Simulation summary

We ran r2SCAN+U on Sr$_2$CoFeO$_6$ (Cmmm) and found that its Drude plasma frequency is 2.85 eV, its rms band velocity at the Fermi level is 4.89 ×10⁵ m/s, its figure of merit ρ$_{0λ}$ is 33.8 ×10⁻¹⁶ Ω m², its lowest free-carrier plasma energy is 2.64 eV, its max. plasma freq. is 3.18 eV and its product of resistivity and electron mean free path along the most favourable axis is 27.5 ×10⁻¹⁶ Ω m².
When C$_{14}$H$_{13}$O$_5$P (P-1) is calculated with HSE, the computed smallest direct gap is 3.74 eV and the computed E$_g$^SOC is 3.73 eV.
We ran r²SCAN on Sc$_6$MgSb$_2$ (P-62m) and found that its mean Bader basin volume V$_{Bader}$ of Sc is 16.8 Å³, its mean Bader basin volume V$_{Bader}$ of Mg is 32.8 Å³ and its mean Bader basin volume V$_{Bader}$ of Sb is 39.7 Å³.
We ran r²SCAN on CaGeSi (C2/m) and found that its ε$_2$ at 0.5 eV excluding the intraband (Drude) term is 0.17, its ε$_2$ at 0.75 eV excluding the intraband (Drude) term is 0.26, its ε$_2$ at 1 eV excluding the intraband (Drude) term is 1.4, its ε$_2$ at 1.25 eV excluding the intraband (Drude) term is 3.1, its ε$_2$ at 1.5 eV excluding the intraband (Drude) term is 3.9 and its ε$_2$ at 2 eV excluding the intraband (Drude) term is 9.3.
We ran r²SCAN on MgPd$_4$Ag (C2/m) and found that its magnesium electric field gradient (V$_{zz}$) is 0.71 ×10²¹ V/m², its quadrupole asymmetry parameter for magnesium is 0.48, its Mg NQCC (absolute value) is 3.44 MHz, its highest zero-field quadrupole resonance frequency of the Mg nuclei is 0.990 MHz, its silver electric field gradient (V$_{zz}$) is 7.31 ×10²¹ V/m² and its quadrupole asymmetry parameter for silver is 0.21.
When CaRuAl$_4$Si$_2$ (P4/mmm) is calculated with r²SCAN, the 11 component of the elastic stiffness tensor in Voigt notation is 168 GPa, the 12 component of the elastic stiffness tensor in Voigt notation is 49.0 GPa, the 13 component of the elastic stiffness tensor in Voigt notation is 70.6 GPa, the 33 component of the elastic stiffness tensor in Voigt notation is 161 GPa, the 44 component of the elastic stiffness tensor in Voigt notation is 62.5 GPa and the 66 component of the elastic stiffness tensor in Voigt notation is 58.6 GPa.
When Mg$_5$ZnIn$_6$ (Immm) is calculated with r²SCAN, the L* value is 94, the CIELAB red-green coordinate a* is 0.00, the b* value is -1 and the CIELAB chroma C* is 1.
We ran r²SCAN on Hf$_2$Pd$_9$Cu (P4/mmm) and found that its Hf 5d orbital occupancy per atom is 2.7, its occupied Hf 5d band center relative to the Fermi level is -3.23 eV, its Pd 4d orbital occupancy per atom is 9.3, its occupied Pd 4d band center relative to the Fermi level is -2.91 eV, its Cu 3d orbital occupancy per atom is 9.8 and its occupied Cu 3d band center relative to the Fermi level is -1.93 eV.
When Rb$_2$CuBrCl$_3$ (Aea2) is calculated with HSE, the computed smallest direct gap is 2.46 eV.
When Sr$_2$CuPtO$_6$ (P2$_1$/c) is calculated with r²SCAN, the μ_0M_s is 0.29 T and the electron spin polarisation at ε$_F$ is -99 %.
When Ru$_2$MoGa (Fm-3m) is calculated with r²SCAN, the Ga 4p orbital occupancy per atom is 2.2 and the occupied Ga 4p band center relative to the Fermi level is -4.51 eV.
We ran r2SCAN+rVV10 on Pb(NH$_3$)$_2$Br$_2$ (C2/m) and found that its H 1s orbital occupancy per atom is 0.5, its occupied H 1s band center relative to the valence band maximum is -6.61 eV, its Br 4p orbital occupancy per atom is 5.5 and its occupied Br 4p band center relative to the valence band maximum is -1.60 eV.
We ran r²SCAN on Sc$_4$Ir$_3$Pt (R-3m) and found that its ρλ along the worst axis is 11.0 ×10⁻¹⁶ Ω m².
We ran HSE on CuNi$_3$O$_6$ (Cmmm) and found that its computed band-gap energy is 0.00 eV.
When Tm$_5$Ir$_3$ (P4/ncc) is calculated with r²SCAN, the heat of formation is -0.98 eV atom⁻¹.
When Mg$_8$Au$_2$Sn (Cm) is calculated with r²SCAN, the width of the hyperbolic frequency range is 0.00 eV and the absorptive part ε$_2$ of the interband dielectric function averaged from 800 to 2500 nm is 47.